First-principles data

rev-vdW-DF2 run on cyclo[CH(Si)CHCHCHCH]* on Si/Ti-terminated Ti5Si3(0001) (remark: this method missed its lab check; the program warned about an electronic state; some starts fell apart, so it may be short-lived) finished: reaction energy to form it from the gases SiH4, CH4 and H2 = 4.44 eV
HSE06 (relaxed in HSE06) run on interstitial F in amorphous InGaZnO4 of low density (5.53 g/cm³), at a site where it rests at charge -1 as a fluoride ion, with F bonded to Zn at 1.95 Å, Zn at 2.08 Å, Fermi level at the conduction band minimum, against ½F2 (remark: a learned potential made the glass; not checked against measurements; one site in one model; the glass itself moved as HSE06 relaxed it) finished: E_form, charge state -1 = -3.17 eV
hybrid DFT (HSE06) run on H_i point defect near the interface of a-HfO2 on a-SiO2, 0.7 Å from interface 2 in a-SiO2, bonded to 1 O for q = +1 and to 1 Hf for q = -1, E_F at the VBM of a-HfO2, relative to H2 molecules (remark: one site in one model; the H stays a proton, with its electrons on the stack's own atoms; not checked against measurements) finished: E_form(q = 0) = 2.06 eV
RPBE//rev-vdW-DF2 run on CH3N(CH2)CH3 on the (110) surface of molybdenum (remark: the same calculation in rev-vdW-DF2 missed its lab check) finished: reaction energy to form it from the gases CH4, NH3 and H2 = 3.12 eV
DFT (r2SCAN) run on O at an interstitial site in amorphous In-Ga oxide (In:Ga = 1:5 at. ratio), site that forms a peroxide in charge state 0, with O–Ga bond lengths of 1.91 and 2.04 Å for one O and 2.08 and 2.21 Å for the other, E_F at the CBM, referenced to ½O2 (remark: a learned potential made the glass; not checked against measurements, and a related check on crystals missed; a single hole may be bound too weakly; one site in one model; includes a lasting rearrangement of the glass) finished: E_form, charge state -1 = -0.31 eV
optB88-vdW//rev-vdW-DF2 run on CCCHCHO on the (111) surface of copper (remark: the same calculation in rev-vdW-DF2 missed its lab check) finished: reaction energy to form it from the gases CH4, H2O and H2 = 6.42 eV
HISS run on (N2)_i in amorphous In–Ga–Zn–O (In:Ga:Zn = 1:1:2), site: beside a void, species at charge 0: N2 molecule, metal bonds: none for one N and Zn at 2.31 Å for the other, Fermi level: CBM, reference: N2 gas (remark: a learned potential made the glass; not checked against measurements; without dispersion; one site in one model) finished: E_form, charge state 0 = 0.75 eV
DD-PBE0 run on interstitial O in amorphous In-Ga-Zn oxide (In:Ga:Zn = 2:1:3), at a site where it rests at charge 0 as a peroxide ion, with O bonded to Zn at 1.99 Å, Zn at 2.01 Å, Zn at 2.41 Å, and O bonded to Zn at 2.05 Å, Zn at 2.18 Å, In at 2.27 Å, Fermi level at the conduction band minimum, against ½O2 (remark: a learned potential made the glass; not checked against measurements, and a related check on crystals missed; one site in one model; includes a lasting rearrangement of the glass) finished: E_form, charge state 0 = 0.86 eV, E_form, charge state -2 = -0.89 eV
DD-PBE0 run on O at an interstitial site in amorphous In-Ga oxide (In:Ga = 1:1 at. ratio), E_F = E_c, μ = ½E(O2), O_a–O_b peroxo species when q = 0, r(O_a–Ga) = 2.00 Å, r(O_a–In) = 2.16 Å, r(O_b–In) = 2.22, 2.34, 2.53 Å (remark: a learned potential made the glass; not checked against measurements, and a related check on crystals missed; one site in one model) finished: E_form, charge state 0 = 1.09 eV, E_form, charge state -2 = -1.58 eV
optB88-vdW//rev-vdW-DF2 run on Al(CH3)3Br adsorbed on Al-terminated Al3Ta(110) (remark: the same calculation in rev-vdW-DF2 missed its lab check) finished: energy of formation from Al(s), HBr(g), CH4(g) and H2(g) = -0.80 eV
r2SCAN+rVV10 run on an N vacancy near the interface of h-BN on monolayer MoS2, 1.8 Å into the h-BN from interface 1, at a site bonded to 3 B, Fermi level at the VBM of monolayer MoS2, against N2 molecules (remark: one site in one model; not converged with the cell's size; not checked against measurements) finished: E_form(q = +1) = 5.40 eV
optB88-vdW//rev-vdW-DF2 run on cyclo[CCH2CCHCHCHCHCH] on the Si termination of PtSi(011) (axis setting b < a < c) (remark: the same calculation in rev-vdW-DF2 missed its lab check) finished: formation energy (reference species: CH4(g), H2(g)) = 8.80 eV
RPBE//rev-vdW-DF2 run on C(ads) on Rh(111) predosed with N to 4.0 atoms per nm², surface cell area 1.01 nm² (remark: the same calculation in rev-vdW-DF2 missed its lab check on clean surfaces; the layer rearranges into a higher form than its reference, and a lower one may exist) finished: formation energy (reference species: CH4(g), H2(g)) = 2.08 eV, change in adsorption energy relative to the clean surface (positive = weaker binding) = 0.31 eV
HISS run on missing O atom near the interface of amorphous HfO2 with amorphous InGaZnO4, at a depth of 5.7 Å in amorphous HfO2 from interface 1, 3-fold coordinated by Hf, E_F = E_VBM of a-InGaZnO4, relative to molecular O2 (remark: one site in one model; a lower structure may be missing; not checked against measurements) finished: E_form(q = +2) = -4.45 eV
RPBE//rev-vdW-DF2 run on CH2CH2OH on F-precovered Ir(111) (11.6 F/nm²), surface cell area 1.03 nm² (remark: the same calculation in rev-vdW-DF2 missed its lab check on clean surfaces) finished: reaction energy to form it from the gases CH4, H2O and H2 = 1.57 eV, change in adsorption energy relative to the clean surface (positive = weaker binding) = -0.84 eV
RPBE//rev-vdW-DF2 run on cyclo[C(CH3)(NCH3)N(CH3)Si] adsorbed on Ru(10-11) (remark: the same calculation in rev-vdW-DF2 missed its lab check; a pose with a barely broken bond is lower; some starts fell apart, so it may be short-lived) finished: formation energy with CH4(g), NH3(g), SiH4(g) and H2(g) as reference species = 3.43 eV